PBEsol on rescaled r2SCAN geometries gives one He atom captured by the Ta monovacancy in Ta2N (P-31m, No. 162) (remark: not checked against measurements) a log₁₀(N_vac/N_host) for a trapped He fraction of 0.5 at T = 100 °C of -49.2, a log₁₀(N_vac/N_host) for a trapped He fraction of 0.5 at T = 400 °C of -27.3 and a log₁₀(N_vac/N_host) for a trapped He fraction of 0.5 at T = 800 °C of -17.1.
r2SCAN+rVV10 on rescaled r2SCAN geometries gives one He atom captured by the Al monovacancy in IrAl (Pm-3m, No. 221) (remark: not checked against measurements; the real crystal is probably full of vacancies, unlike this ideal one) a log₁₀(N_vac/N_host) for a trapped He fraction of 0.5 at T = 100 °C of -58.4, a log₁₀(N_vac/N_host) for a trapped He fraction of 0.5 at T = 400 °C of -32.2 and a log₁₀(N_vac/N_host) for a trapped He fraction of 0.5 at T = 800 °C of -20.0.